DFT results

PBEsol+DMFT predicts that orthorhombic perovskite ScVO3 (+0.5% uniaxial strain along [010]) has a largest screened d-shell local moment in the paramagnetic phase of 1.909 μB and an instantaneous d-shell moment (maximum over sites) of 2.135 μB.

PBEsol+DMFT predicts that Zr3Pd2Ni2Bi2Sb2 (space group Pm) has a largest screened d-shell local moment in the paramagnetic phase of 0.047 μB, an instantaneous d-shell moment (maximum over sites) of 0.976 μB and a quasiparticle mass enhancement factor m*/m_b of 1.078.

PBEsol+DMFT gives W5Mn3 (space group I4/mmm) (on the lattice of Fe5Mn3) a largest screened d-shell local moment in the paramagnetic phase of 0.237 μB, an instantaneous d-shell moment (maximum over sites) of 1.793 μB and a quasiparticle mass enhancement factor m*/m_b of 1.189.

PBEsol+DMFT predicts that Cr3As (space group Pm-3n) has a largest screened d-shell local moment in the paramagnetic phase of 0.217 μB, an instantaneous d-shell moment (maximum over sites) of 1.971 μB and a quasiparticle mass enhancement factor m*/m_b of 1.304.

PBEsol+DMFT predicts that MnFe2CoNi (space group Fmm2) (-1% uniaxial strain along [010]) has a largest screened d-shell local moment in the paramagnetic phase of 1.705 μB and an instantaneous d-shell moment (maximum over sites) of 2.415 μB.

PBEsol+DMFT predicts that Ti5C2N3 (space group Immm) (+3% biaxial strain in the (001) plane) has a largest screened d-shell local moment in the paramagnetic phase of 0.123 μB, an instantaneous d-shell moment (maximum over sites) of 1.469 μB and a quasiparticle mass enhancement factor m*/m_b of 1.157.

PBEsol+DMFT gives Co2AuSn4 (space group R-3m) (at 2.5 GPa) a largest screened d-shell local moment in the paramagnetic phase of 0.120 μB, an instantaneous d-shell moment (maximum over sites) of 1.336 μB and a quasiparticle mass enhancement factor m*/m_b of 1.258.

PBEsol+DMFT gives CoNiCu (space group P3m1) (at 12 GPa) a largest screened d-shell local moment in the paramagnetic phase of 0.814 μB, an instantaneous d-shell moment (maximum over sites) of 1.589 μB and a quasiparticle mass enhancement factor m*/m_b of 2.137.